Calculated properties

Q: What does PBEsol+SOC give for A15 V3Si in Pm-3n?
A: The D(E) averaged from about 0.2 eV below to about 0.2 eV above E_F is 1.556 states/eV per atom.

Q: What does GGA-PBEsol give for BaNiGa in P63/mmc?
A: The D(E) averaged from about 0.2 eV below to about 0.2 eV above E_F is 0.944 states/eV per atom, the direction-averaged Drude plasma frequency is 4.167 eV, the intraband plasma frequency ω_p (E ∥ ab) is 4.511 eV, the intraband plasma frequency ω_p (E ∥ c) is 3.376 eV, the ρ_0λ averaged over transport directions is 13.71 10⁻¹⁶ Ω m² and the ρλ figure of merit for basal-plane transport is 12.73 10⁻¹⁶ Ω m².

Q: What does rMS-RPBEl give for Hf2Sb in I4/mmm?
A: The D(E) averaged from about 0.2 eV below to about 0.2 eV above E_F is 0.810 states/eV per atom and the avg. Fermi velocity v_F is 3.343 10⁵ m/s.

Q: What does GGA-PBEsol give for CdCuZn2 in P4/mmm?
A: The D(E) averaged from about 0.2 eV below to about 0.2 eV above E_F is 0.197 states/eV per atom, the Hill-averaged shear modulus G_H is 25.07 GPa, the Young's modulus (Voigt–Reuss–Hill average) is 69.18 GPa, the elastic constant C11 is 115.1 GPa, the elastic constant C12 is 96.66 GPa and the elastic constant C13 is 89.15 GPa.

Task: estimate the optB86b-vdW result for TiVN in P4/nmm.
Answer: D(E) averaged from about 0.2 eV below to about 0.2 eV above E_F 0.477 states/eV per atom

Q: What does r2SCAN-L give for VAu4 in I4/mmm ((001) biaxial strain, ε = +1.5%)?
A: The D(E) averaged from about 0.2 eV below to about 0.2 eV above E_F is 0.685 states/eV per atom, the E_strain is 2.468 meV/atom and the average in-plane normal stress (+ tensile, − compressive) is 1.574 GPa.

Q: What does LDA give for Mg3CuAl3Ge2 in P-62m?
A: The D(E) averaged from about 0.2 eV below to about 0.2 eV above E_F is 0.305 states/eV per atom.

Q: What does AM05 give for LaZnIn2 in P4/mmm?
A: The D(E) averaged from about 0.2 eV below to about 0.2 eV above E_F is 0.427 states/eV per atom and the avg. Fermi velocity v_F is 6.546 10⁵ m/s.

Task: estimate the r²SCAN result for SrZrPd2 in P4/mmm ((001) biaxial strain, ε = -1%).
Answer: D(E) averaged from about 0.2 eV below to about 0.2 eV above E_F 0.632 states/eV per atom, avg. Fermi velocity v_F 4.264 10⁵ m/s, E_strain 2.103 meV/atom and average in-plane normal stress (+ tensile, − compressive) -1.439 GPa

Task: estimate the r²SCAN result for MnSi2 in P4/mmm.
Answer: D(E) averaged from about 0.2 eV below to about 0.2 eV above E_F 0.458 states/eV per atom, avg. Fermi velocity v_F 2.257 10⁵ m/s, spin polarization near the Fermi level -80.00 % and largest single-site spin moment (m_max) 0.815 μB

Q: What does r²SCAN give for Hf3ZrSn2 in P-4m2 (-1% biaxial strain in the (001) plane)?
A: The D(E) averaged from about 0.2 eV below to about 0.2 eV above E_F is 0.643 states/eV per atom, the E_strain is 2.178 meV/atom and the average in-plane normal stress (+ tensile, − compressive) is -1.562 GPa.

Task: estimate the TPSS result for SnGe3 in P-4m2 ((001) biaxial strain, ε = -0.5%).
Answer: D(E) averaged from about 0.2 eV below to about 0.2 eV above E_F 0.060 states/eV per atom, E_strain 0.373 meV/atom and average in-plane normal stress (+ tensile, − compressive) -0.465 GPa

Task: estimate the vdW-DF-cx result for AgAl5 in Pmmm (remark: doubtful).
Answer: D(E) averaged from about 0.2 eV below to about 0.2 eV above E_F 0.329 states/eV per atom

Task: estimate the HSE result for Ga2Se2Te in R-3m (+1% biaxial strain in (0001), no Poisson relaxation).
Answer: D(E) averaged from about 0.2 eV below to about 0.2 eV above E_F 0.208 states/eV per atom

Task: estimate the LDA result for HfTiSe2Te2 in Pm ((100) biaxial strain, ε = +0.5%).
Answer: D(E) averaged from about 0.2 eV below to about 0.2 eV above E_F 0.335 states/eV per atom

Task: estimate the r2SCAN+rVV10 result for HfCoZn in Cmcm.
Answer: D(E) averaged from about 0.2 eV below to about 0.2 eV above E_F 0.487 states/eV per atom

Task: estimate the rMS-RPBEl result for Sc3As2Bi in P-3m1.
Answer: D(E) averaged from about 0.2 eV below to about 0.2 eV above E_F 0.291 states/eV per atom

Q: What does HSE give for Rb2NaCdF6 in Fm-3m (remark: doubtful: the average over energy may be far from the value at the Fermi level itself, and can even change the other way)?
A: The D(E) averaged from about 0.2 eV below to about 0.2 eV above E_F is 0.796 states/eV per atom.

Task: estimate the mBEEF result for Ta6NiPt3 in Amm2 ((100) biaxial strain, ε = +1.5%).
Answer: D(E) averaged from about 0.2 eV below to about 0.2 eV above E_F 0.741 states/eV per atom, E_strain 8.700 meV/atom and average in-plane normal stress (+ tensile, − compressive) 5.640 GPa

Q: What does SCAN give for LuRh2PtB in P4/mmm?
A: The D(E) averaged from about 0.2 eV below to about 0.2 eV above E_F is 0.053 states/eV per atom.

Q: What does r²SCAN give for CuGaGe2O6 in R3?
A: The D(E) averaged from about 0.2 eV below to about 0.2 eV above E_F is 0.438 states/eV per atom.

Q: What does r2SCAN+rVV10 give for ReMoS3Te in P3m1?
A: The D(E) averaged from about 0.2 eV below to about 0.2 eV above E_F is 0.391 states/eV per atom.

Task: estimate the HSE result for La3Al4Ge2 in P-62m.
Answer: D(E) averaged from about 0.2 eV below to about 0.2 eV above E_F 0.264 states/eV per atom

Q: What does optB88-vdW give for Sr3AuN in Pm-3m?
A: The D(E) averaged from about 0.2 eV below to about 0.2 eV above E_F is 0.542 states/eV per atom, the Hill-averaged shear modulus G_H is 26.31 GPa, the Young's modulus (Voigt–Reuss–Hill average) is 66.18 GPa, the elastic constant C11 is 94.99 GPa, the elastic constant C12 is 20.79 GPa and the elastic constant C44 is 20.85 GPa.